PBE0-D3(BJ)//ωB97X-D3(BJ) run on gas-phase ion-pair formation e⁻ + W(CO)5(NMe3) → W(CO)4(NMe3)⁻ + CO⁺ + e⁻ (remark: not checked against measurements) finished: thermochemical threshold energy at 0 K = 14.51 eV
CCSD(T)//ωB97X-D3(BJ) run on gas-phase dissociative electron attachment e⁻ + TiCl3(OEt) → TiCl2(OEt) + Cl⁻ (remark: not checked against measurements; some of this molecule's thresholds have a large triples correction) finished: thermochemical threshold energy at 0 K = 0.60 eV
CCSD(T)//ωB97X-D3(BJ) run on the gas-phase dissociative ionization e⁻ + W(OMe)3 → W(OMe)2⁺ + OCH3 + 2 e⁻ (remark: not checked against measurements) finished: thermochemical threshold energy at 0 K = 10.16 eV
B2GP-PLYP-D3(BJ)//ωB97X-D3(BJ) run on gas-phase dissociative electron attachment e⁻ + Hf(OMe)4(PMe3) → Hf(OMe)4⁻ + PMe3 (remark: not checked against measurements) finished: thermochemical threshold energy at 0 K = 1.42 eV
r2SCAN-D4//ωB97X-D3(BJ) run on the gas-phase dissociative electron attachment e⁻ + B(NH2)(NHtBu)2 → B(NHtBu)2 + NH2⁻ (remark: not checked against measurements) finished: thermochemical threshold energy at 0 K = 4.26 eV
CCSD(T)//ωB97X-D3(BJ) run on gas-phase dissociative ionization e⁻ + AlMe2(NC4H8) → AlMe2 + NC4H8⁺ (rearranged) + 2 e⁻, ligand: pyrrolidino (remark: not checked against measurements) finished: thermochemical threshold energy at 0 K = 9.34 eV
B2GP-PLYP-D3(BJ)//ωB97X-D3(BJ) run on gas-phase dissociative electron attachment e⁻ + Y(OH)(OEt)2 → Y(OEt)2⁻ + OH (remark: not checked against measurements) finished: thermochemical threshold energy at 0 K = 4.46 eV
PBE0-D3(BJ)//ωB97X-D3(BJ) run on gas-phase dissociative electron attachment e⁻ + AsCl2(OiPr) → AsCl2⁻ + OiPr (remark: not checked against measurements; a ground state's spin is unsure) finished: thermochemical threshold energy at 0 K = 1.44 eV
ωB97M-V//ωB97X-D3(BJ) run on the gas-phase dissociative ionization e⁻ + CrCp(OH) → Cr(OH) + Cp⁺ + 2 e⁻ (remark: not checked against measurements; unsure, as CCSD(T) disagrees) finished: thermochemical threshold energy at 0 K = 11.61 eV
ωB97M-V//ωB97X-D3(BJ) run on gas-phase dissociative electron attachment e⁻ + SbMe2(NEtMe) → SbMe(NEtMe)⁻ + CH3 (remark: not checked against measurements) finished: thermochemical threshold energy at 0 K = 1.52 eV
ωB97M-V//ωB97X-D3(BJ) run on ionizing collision of an electron with a free ZrCl3(NiPr2) molecule producing ZrCl2(NiPr2) + Cl⁺ + 2e (remark: not checked against measurements) finished: thermochemical threshold energy at 0 K = 18.09 eV
PBE0-D3(BJ)//ωB97X-D3(BJ) run on gas-phase dissociative ionization e⁻ + Y(NMe2)3 → Y(NMe2)2 + NMe2⁺ (rearranged) + 2 e⁻ (remark: not checked against measurements) finished: thermochemical threshold energy at 0 K = 9.23 eV
ωB97M-V//ωB97X-D3(BJ) run on gas-phase dissociative electron attachment e⁻ + MnCp(CO)(N2) → MnCp(CO)⁻ + N2 (remark: not checked against measurements; a ground state's spin is unsure; spin-contaminated) finished: thermochemical threshold energy at 0 K = -0.35 eV
CCSD(T)//ωB97X-D3(BJ) run on the gas-phase dissociative electron attachment e⁻ + GaCl2(NMe3) → GaCl(NMe3) + Cl⁻ (remark: not checked against measurements) finished: thermochemical threshold energy at 0 K = -0.85 eV
B2GP-PLYP-D3(BJ)//ωB97X-D3(BJ) run on gas-phase dissociative electron attachment e⁻ + MnCp(CO)(PF3) → Mn(CO)(PF3) + Cp⁻ (remark: not checked against measurements; a ground state's spin is unsure; spin-contaminated) finished: thermochemical threshold energy at 0 K = 2.21 eV
r2SCAN-D4//ωB97X-D3(BJ) run on gas-phase dissociative electron attachment e⁻ + TeCl(OtBu) → Te(OtBu)⁻ + Cl (remark: not checked against measurements) finished: thermochemical threshold energy at 0 K = 1.01 eV
ωB97M-V//ωB97X-D3(BJ) run on gas-phase ion-pair formation e⁻ + BMe2(SiMe3) → BMe(SiMe3)⁺ + CH3⁻ + e⁻ (remark: not checked against measurements) finished: thermochemical threshold energy at 0 K = 10.08 eV
ωB97M-V//ωB97X-D3(BJ) run on the gas-phase dissociative electron attachment e⁻ + Sc(NHMe)3 → Sc(NHMe)2 + NHMe⁻ (remark: not checked against measurements) finished: thermochemical threshold energy at 0 K = 3.62 eV
r2SCAN-D4//ωB97X-D3(BJ) run on gas-phase dissociative electron attachment e⁻ + BMe2(OPh) → BMe2 + OPh⁻ (remark: not checked against measurements) finished: thermochemical threshold energy at 0 K = 2.56 eV
B2GP-PLYP-D3(BJ)//ωB97X-D3(BJ) run on gas-phase dissociative ionization e⁻ + Ni(OH)(dmamp) → Ni(OH) + dmamp⁺ (rearranged) + 2 e⁻, dmamp: 1-dimethylamino-2-methyl-2-propoxo (remark: not checked against measurements; spin-contaminated; an electronic state is unsure) finished: thermochemical threshold energy at 0 K = 9.58 eV
CCSD(T)//ωB97X-D3(BJ) run on gas-phase dissociative ionization e⁻ + AlF3(py) → AlF2(py) + F⁺ + 2 e⁻, py: pyridine (remark: not checked against measurements) finished: thermochemical threshold energy at 0 K = 24.53 eV
PBE0-D3(BJ)//ωB97X-D3(BJ) run on gas-phase dissociative ionization e⁻ + Cr(CO)4(SMe2) → Cr(CO)4⁺ + Me2S + 2 e⁻ (remark: not checked against measurements; a ground state's spin is unsure) finished: thermochemical threshold energy at 0 K = 8.47 eV
CCSD(T)//ωB97X-D3(BJ) run on gas-phase ion-pair formation e⁻ + SbH2(NHtBu) → SbH(NHtBu)⁺ + H⁻ + e⁻ (remark: not checked against measurements) finished: thermochemical threshold energy at 0 K = 8.58 eV
ωB97M-V//ωB97X-D3(BJ) run on the gas-phase dissociative electron attachment e⁻ + MgH(NEt2) → Mg(NEt2) + H⁻ (remark: not checked against measurements) finished: thermochemical threshold energy at 0 K = 2.39 eV